Simulation summary

| Formula | System | Theory | Remark | Result |
|---|---|---|---|---|
| H-passivated Si0.5Ge0.5(100)-2×1 (one H on every dimer atom) after an uptake of 0.8 HCl/nm² | recoil ejection of SiH2 from the surface, COM kick to SiH2 along the outward normal, E_recoil = 6.202 eV, 2 Si-Si bonds to slab, group's Si at depth 1.84 Å from topmost atom, A_cell = 1.22 nm², T = 0 K, one run | r²SCAN molecular dynamics | - | gain in potential energy (at 153.81 fs) 5.31 eV; gain in potential energy (at 197.81 fs) 5.23 eV |
| rearranged amorphous Si3N4 with F and NH | one impact of a neutral 50 eV Ar atom, incident along the normal, on a line that passes 1.77 Å from H 0.7 Å above the top and 1.30 Å from N at the top, slab at 0 K, depths below the host's highest atom, negative above it | r²SCAN molecular dynamics | the total energy wasn't well conserved; one trajectory, not a mean; a learned potential made the glass | gain in potential energy (at 0.8 fs) 0.00 eV; gain in potential energy (at 5 fs) 0.17 eV; gain in potential energy (at 9.2 fs) 1.35 eV; gain in potential energy (at 13.5 fs) 5.69 eV; gain in potential energy (at 18.2 fs) 11.57 eV; gain in potential energy (at 23.7 fs) 20.50 eV |
| clean W(100) | one impact of a neutral 25 eV He atom, normal impact, in-plane distance from the aim point 1.87 Å for outermost-layer W and 0.60 Å for W at depth 1.5 Å, sample at 0 K, depths referenced to the topmost host atom, negative outward | r²SCAN molecular dynamics | one trajectory, not a mean | gain in potential energy (at 0.4 fs) 0.07 eV; gain in potential energy (at 2.3 fs) 0.25 eV; gain in potential energy (at 4.1 fs) 0.68 eV; gain in potential energy (at 6.1 fs) 1.59 eV; gain in potential energy (at 8 fs) 3.23 eV; gain in potential energy (at 10.1 fs) 6.97 eV |
| hydroxylated monoclinic HfO2(-111), with 2.3 terminal OH and 2.3 bridging OH per nm², then modified (OH replaced by Cl: 3.1 per nm²) | recoil ejection of Cl from the surface, kick along the outward normal to the Cl atom, which has 2 Cl-Hf bonds to the surface and lies 0.28 Å below the highest atom, 1.31 nm² cell at 0 K, one trajectory after a recoil of 6.889 eV | r²SCAN molecular dynamics | the fragment may still share charge with the slab where its flight was stopped | gain in potential energy (at 80.75 fs) 4.73 eV |
| clean Cu(111) | one impact of a neutral 5 eV H atom, incidence: normal, impact parameters: 0.71 Å and 1.90 Å (two first-layer Cu atoms), slab temperature: 0 K, depth origin: topmost host atom, positive downward | r²SCAN molecular dynamics | the total energy wasn't well conserved; one trajectory, not a mean; leaves out the loss to the electrons, which may be larger | gain in potential energy (at 59.7 fs) 0.28 eV |
| F-passivated 2×1 Si(100) surface with each dimer atom capped by a single F | recoil ejection of F from the surface, kick 50° from the outward normal at a random open azimuth to the F atom, which has 1 F-Si bond to the surface and is outermost, 1.18 nm² cell at 0 K, one trajectory after a recoil of 9.212 eV | r²SCAN molecular dynamics | - | gain in potential energy (at 9.76 fs) 2.14 eV; gain in potential energy (at 22.88 fs) 4.47 eV; gain in potential energy (at 44.21 fs) 6.02 eV; gain in potential energy (at 64.37 fs) 6.00 eV; gain in potential energy (at 83.08 fs) 6.10 eV |
| graphite(0001) | one impact of a neutral 48 eV Ar atom, incident along the normal, on a line that passes 0.70 Å from C at the top and 0.72 Å from C at the top, slab at 0 K, depths below the host's highest atom, negative above it | r²SCAN molecular dynamics | one trajectory, not a mean | gain in potential energy (at 183.2 fs) 14.61 eV; gain in potential energy (at 349.5 fs) 13.08 eV |
| bare Mo(110) | one impact of a neutral 25 eV F atom, incident along the normal, on a line that passes 0.87 Å from Mo at the top and 0.84 Å from Mo 2.1 Å below the top, slab at 0 K, depths below the host's highest atom, negative above it | r²SCAN molecular dynamics | one trajectory, not a mean | gain in potential energy (at 98.2 fs) 10.19 eV; gain in potential energy (at 308 fs) 5.44 eV |
| initially bare TiN(100), then modified (N replaced by 2 O: 8.4 per nm²) | recoil ejection of O from the surface, outermost O atom with 2 O-Ti bonds to the surface, 11.01 eV recoil along the outward surface normal, 0.71 nm² cell, 0 K, single trajectory | r²SCAN molecular dynamics | - | gain in potential energy (at 4.76 fs) 1.21 eV; gain in potential energy (at 10.06 fs) 3.93 eV; gain in potential energy (at 15.39 fs) 6.02 eV; gain in potential energy (at 23.5 fs) 7.58 eV; gain in potential energy (at 33.53 fs) 8.51 eV; gain in potential energy (at 43.43 fs) 9.09 eV |
| clean Pt(111) | one impact of a neutral 4 eV Xe atom, 45° off-normal incidence, aimed along a line 1.53 Å from one top-layer Pt atom and 1.54 Å from another, substrate temperature 0 K, depths relative to the highest substrate atom, negative above it | r²SCAN molecular dynamics | one trajectory, not a mean | gain in potential energy (at 1.3 fs) -0.06 eV; gain in potential energy (at 27.2 fs) -0.09 eV; gain in potential energy (at 53.7 fs) -0.11 eV; gain in potential energy (at 80.2 fs) -0.04 eV; gain in potential energy (at 107.2 fs) 0.29 eV; gain in potential energy (at 136.3 fs) 1.22 eV |
| amorphous SiO2 (1.4 free OH nm⁻²) | one impact of a neutral 15 eV Ar atom, incident along the normal, aimed at a point 0.1 Å from the middle of the widest gap between the top atoms, on a line that passes 0.78 Å from O 3.4 Å below the top and 1.48 Å from Si 3.7 Å below the top, slab at 0 K, depths below the host's highest atom, negative above it | r²SCAN molecular dynamics | the total energy wasn't well conserved; one trajectory, not a mean; a learned potential made the glass | gain in potential energy (at 68.8 fs) 9.03 eV; gain in potential energy (at 125.8 fs) 7.51 eV; gain in potential energy (at 166.3 fs) 6.15 eV; gain in potential energy (at 208.3 fs) 5.47 eV; gain in potential energy (at 250.3 fs) 4.55 eV; gain in potential energy (at 290.8 fs) 4.77 eV |
| monolayer MoS2 | one impact of a neutral 15 eV Ar atom, incident along the normal, aimed at a point 0.1 Å from the highest atom, which is S, on a line that passes 0.10 Å from S at the top and 1.73 Å from Mo 1.6 Å below the top, slab at 0 K, depths below the host's highest atom, negative above it | r²SCAN molecular dynamics | one trajectory, not a mean | gain in potential energy (at 1.3 fs) -0.01 eV; gain in potential energy (at 8.9 fs) 0.09 eV; gain in potential energy (at 16.7 fs) 1.10 eV; gain in potential energy (at 25.1 fs) 5.43 eV; gain in potential energy (at 29.4 fs) 7.57 eV; gain in potential energy (at 56.8 fs) 9.32 eV |
| clean Re(0001) | recoil ejection of Re from the surface, Re PKA (outermost, 9 Re–Re bonds to the surface), E_PKA = 11.34 eV at 0° to the outward normal, 0.79 nm² cell, 0 K, 1 trajectory | r²SCAN molecular dynamics | - | gain in potential energy (at 15.95 fs) 1.25 eV; gain in potential energy (at 33.37 fs) 3.00 eV; gain in potential energy (at 49.44 fs) 4.56 eV; gain in potential energy (at 71.63 fs) 6.38 eV; gain in potential energy (at 98.39 fs) 8.00 eV; gain in potential energy (at 125.72 fs) 9.11 eV |
| rearranged form of amorphous InGaZnO4 with OH | recoil ejection of Ga(OH) from the surface, single trajectory, recoil energy 16.61 eV, whole Ga(OH) group kicked along the outward surface normal, 3 Ga–O bonds to the surface, group's Ga atom 2.48 Å below the topmost atom, 1.16 nm² cell, 0 K | r²SCAN molecular dynamics | may be off, as the trajectory didn't conserve energy well; a learned potential made the glass | gain in potential energy (at 8.73 fs) 1.25 eV; gain in potential energy (at 17.73 fs) 3.32 eV; gain in potential energy (at 28.23 fs) 5.37 eV; gain in potential energy (at 38.73 fs) 6.56 eV; gain in potential energy (at 52.23 fs) 7.70 eV; gain in potential energy (at 65.73 fs) 8.44 eV |
| monolayer WS2 | recoil ejection of S from the surface, kick 25° from the outward normal at a random open azimuth to the S atom, which has 3 S-W bonds to the surface and is outermost, 1.39 nm² cell at 0 K, one trajectory after a recoil of 6.614 eV | r²SCAN molecular dynamics | - | gain in potential energy (at 10.34 fs) 1.82 eV; gain in potential energy (at 21.75 fs) 4.04 eV; gain in potential energy (at 43.32 fs) 5.78 eV; gain in potential energy (at 77.3 fs) 6.10 eV; gain in potential energy (at 124.01 fs) 6.20 eV; gain in potential energy (at 174.97 fs) 6.13 eV |
| clean Ru(0001) | one impact of a neutral 15 eV Ar atom, perpendicular incidence, nominal impact point 0.1 Å from the midpoint of the top layer's widest interatomic gap, incidence axis 1.46 and 1.58 Å from Ru atoms in that layer, Ts = 0 K, depth zero at the host's topmost atom and increasing into the bulk | r²SCAN molecular dynamics | one trajectory, not a mean | gain in potential energy (at 177.7 fs) 3.19 eV |